| Formula | Space group | System | Method | Remark | Result |
|---|---|---|---|---|---|
| orthorhombic Sr2Zn5Al5 | Pmmm | - | DFT-r2SCAN | - | bulk modulus 65 GPa |
| hexagonal HfFeGe | P-62m | j: 0.4, double counting: fixed, bands: r2scan, kelvin: 600 | r2SCAN+DMFT at 600 K with J = 0.4 eV and a fixed double counting, paramagnetic, with an assumed rate for phonons | with mostly assumed scattering | paramagnet's resistivity at 600 K by DMFT 128 μΩ cm |